First-principles data

fcc Cu(111)/vacancy-ordered double perovskite Cs2ZrCl6(111)
functional: r2SCAN+rVV10
closest atomic contact across the interface: 3.07 Å
interface dipole Δ: 1.07 eV

Ccce AuSn4(010) on P21/c HfO2(11-1)
functional: r2SCAN+rVV10
closest atomic contact across the interface: 2.14 Å
interface dipole Δ: 0.480 eV

hexagonal Ti(10-10)/monoclinic ZrO2(110)
functional: r2SCAN+rVV10
closest atomic contact across the interface: 2.06 Å
interface dipole Δ: 0.882 eV

orthorhombic Mo2C(010)/tetragonal GeO2(110)
functional: r2SCAN+rVV10
closest atomic contact across the interface: 2.02 Å

body-centered tetragonal In(001)/orthorhombic BaBr2(100)
functional: r2SCAN+rVV10
closest atomic contact across the interface: 3.06 Å
interface dipole Δ: -0.229 eV

hexagonal Yb3Si5(10-10)/trigonal InSiTe3(0001)
functional: r2SCAN+rVV10
closest atomic contact across the interface: 3.04 Å
interface dipole Δ: -1.25 eV

hexagonal Hf(10-11)/zinc-blende AlSb(110)
functional: r2SCAN+rVV10
closest atomic contact across the interface: 2.77 Å
interface dipole Δ: -0.262 eV

orthorhombic YSi(111)/cubic ZnS(110)
functional: r2SCAN+rVV10
closest atomic contact across the interface: 2.43 Å
interface dipole Δ: -0.927 eV

orthorhombic HfSi(110)/cubic SrS(100)
functional: r2SCAN+rVV10
closest atomic contact across the interface: 2.54 Å
interface dipole Δ: 1.04 eV

R-3m PdCoO2(0001) on I41/amd Mo2N(101)
functional: r2SCAN+rVV10
closest atomic contact across the interface: 2.39 Å

tetragonal Ta4N5(001)/cubic NaF(100), coincidence cell 2
functional: r2SCAN+rVV10
closest atomic contact across the interface: 2.30 Å
interface dipole Δ: 2.56 eV

R-3m PtCoO2(01-12) on Fm-3m BaSe(100)
functional: r2SCAN+rVV10
closest atomic contact across the interface: 2.61 Å
interface dipole Δ: 1.62 eV

P63/m Ti3Se4(10-10) on 4H SiC(11-20)
functional: r2SCAN+rVV10
closest atomic contact across the interface: 2.02 Å
interface dipole Δ: -1.54 eV

hexagonal Be(0001)/cubic MgAl2O4(100)
functional: r2SCAN+rVV10
closest atomic contact across the interface: 1.60 Å

Fm-3m TiN(100) on Pnma SrCO3(001)
functional: r2SCAN+rVV10
closest atomic contact across the interface: 2.23 Å
interface dipole Δ: 2.43 eV

α-Ti2Se(010)/trigonal MgBr2(0001)
functional: r2SCAN+rVV10
closest atomic contact across the interface: 2.90 Å